DFT results

r2SCAN run on K3BiO3 (space group I-43m) finished: formation energy = -1.52 eV per atom
HSE06 run on Ag8Mn7ThF48 (space group P-1) finished: formation energy = -2.09 eV per atom
r2SCAN run on CaAuC4 (space group Pmma) finished: formation energy = -0.22 eV per atom
r2SCAN run on Mg2TaN3 (space group Cmcm) finished: formation energy = -1.30 eV per atom
r2SCAN run on Ta29AsN50 (space group Amm2) finished: formation energy = -1.19 eV per atom
r2SCAN+rVV10 run on LiSc2Zr3Ni4CuPb2Sn3 (space group I-4m2) finished: formation energy = -0.63 eV per atom
HSE06 run on W9O25 (space group P2/m) finished: formation energy = -2.09 eV per atom
r2SCAN run on RbCu (space group Fm-3m), no spin finished: formation energy = 0.64 eV per atom
r2SCAN run on sodium aluminate (space group Cm) finished: formation energy = -2.77 eV per atom [experimental value: NaAlO2 (Pna21): formation enthalpy = -1133 kJ/mol, or -2.936 eV/atom (298 K)]
r2SCAN run on Ca3La5N7 (space group R3m) finished: formation energy = -1.27 eV per atom
r2SCANh run on ZrTa7V7WO40 (space group P1) finished: formation energy = -2.82 eV per atom
r2SCAN+rVV10 run on Ru2Ir3Sb5Te5 (space group Pc) finished: formation energy = -0.43 eV per atom